First-principles data

| crystal | symmetry | case | method | result | experimental value |
|---|---|---|---|---|---|
| monoclinic Co2Ga4O9 | C2/m, No. 12 | - | r²SCAN | E_form -1.79 eV atom⁻¹ | - |
| La2Zn3Cl12 | C2/c | (010) surface | r2SCAN+rVV10 | surface energy per unit area 0.26 J/m² | - |
| layered hexagonal MgMoN2(10-10) surface | - | - | r2SCAN+rVV10 | surface energy per unit area 2.95 J/m² | - |
| trigonal Na3Zr6N8 | P-3m1, No. 164 | - | r²SCAN | volume per atom 13.8 Å³/atom | - |
| ZrCu2As2 | P-3m1 | (01-11) surface | r²SCAN | surface energy per unit area 0.55 J/m² | - |
| trigonal Bi6Sc5IrTe6O36 | P321, No. 150 | - | HSE | calculated bandgap energy 2.83 eV | - |
| monoclinic CuNb2O6 (copper niobate) | C2/c, No. 15 | - | HSE | calculated bandgap energy 3.75 eV | CuNb2O6 (phase not stated): band gap = 1.9 eV |
| Bi12HfO20 | P1 | - | r²SCAN | net magnetization 0.00 μB per atom | - |